Calculations on Pca2₁ HfO<sub>2</sub> with 6.25% Dy on cation sites, compensated by vacancies on 1.56% of O sites (zero external stress, random alloy modelled by one Hf<sub>30</sub>Dy<sub>2</sub>O<sub>63</sub> SQS) with r2SCAN+rVV10 yield a mean Bader charge of Dy of 2.19 e, a mean Bader charge of Hf of 2.73 e and a mean Bader charge of O of -1.37 e.